The reaction Ti-O + NH3 → Ti-NH2 + H-O of one molecule with one Ti-O bond in TiSi₂O₆ (amorphous) (reacting bond 2.18 Å, picked for a low product, attacked Ti CN(O) = 6, leaving O CN(Ti) = 3, angles to the bond 92°/98°, in the product) was studied in r²SCAN+rVV10 (remark: a learned potential made the glass; other bonds change too), where its distance between the attacked Ti and the leaving O equals 3.72 Å, its Ti–N_mol distance at the attacked Ti equals 2.10 Å, its separation between the incoming molecule's N and the transferred H equals 3.72 Å and its d(O_leaving–H_transferred) equals 0.97 Å.